{"compound": "Zn8TeSe7", "space_group": "F-43m", "method": "r²SCAN", "enthalpy of formation [eV atom⁻¹]": -0.80}